Computed values

According to r²SCAN, a dilute Bi impurity in Zr₈C₃N₄ (No. 12) has a heat of solution of Bi of 5.44 eV, a heat of solution of Bi at saturation of 5.98 eV and a change of volume by one atom of Bi of 8.0 Å³. At the r²SCAN level, a dilute Bi impurity in A15 Nb₃Si (No. 223) shows a heat of solution of Bi of -0.36 eV, a heat of solution of Bi at saturation of -0.17 eV and a change of volume by one atom of Bi of 11.6 Å³. According to r²SCAN, a dilute Bi impurity in MnP-type palladium monogermanide has a heat of solution of Bi of 0.90 eV, a heat of solution of Bi at saturation of 0.90 eV and a change of volume by one atom of Bi of 12.2 Å³. At the r²SCAN level, a dilute Bi impurity in Ru₃Si (No. 123) shows a heat of solution of Bi of 1.11 eV, a heat of solution of Bi at saturation of 1.11 eV and a change of volume by one atom of Bi of 9.6 Å³.